DFT results

1. amorphous InGaZnO4 of low density (5.53 g/cm³), Ga atom (neighbours O at 1.86, 1.93, 1.94 and 2.10 Å; H at 1.74 Å; nearest metal Zn at 3.14 Å; 1.74 Å from the defect) at interstitial H (charge -1; as H on metal; nearest metals Ga at 1.7 Å, Zn at 1.8 Å, Zn at 2.1 Å, Zn at 3.3 Å and Ga at 3.7 Å): HSE06 on r2SCAN geometries (remark: such values missed their lab check; a learned potential made the glass; usually not the lowest form at this charge; includes a lasting rearrangement of the glass) quadrupole coupling C_Q of ⁷¹Ga -7.9 MHz, field-gradient asymmetry η 0.49
2. non-crystalline Ga2O3, Ga atom (bonded to 4 O; 3.98 Å from the defect) at an O vacancy (charge 0; the missing O was bonded to 3 Ga; nearest metals Ga at 1.5 Å, Ga at 1.7 Å, Ga at 2.2 Å, Ga at 3.3 Å and Ga at 3.5 Å): LAK on r2SCAN geometries (remark: such values missed their lab check; a learned potential made the glass) quadrupole coupling C_Q of ⁷¹Ga 23.3 MHz